r²SCAN on r²SCAN+rVV10 geometries gives an O atom (in CHCuO2; bonded to C and Cu; one of 2 alike) of the adsorbed product of the step O-Cu(hfac)* + HCOOH → O-Cu(O2CH)* + Hhfac (earlier: Cu(hfac)2 binds at O-H and loses hfac as Hhfac) on α-cristobalite SiO2 (101) with silanol number α_OH = 4.9 nm⁻² (single silanols) (surface coverage 0.61 nm⁻²) (remark: the product may have lower forms) an O Bader charge (ground state) of -1.13 e, an O Bader charge (core-hole state, incl. hole charge) of -0.68 e, a ground-state spin moment on the oxygen atom of 0.13 Bohr magnetons, an O atomic spin moment (core-hole state) of 0.01 Bohr magnetons and an increase in the adsorbate's Bader electron population with the core hole (an overestimate of the charge transfer) of 0.28.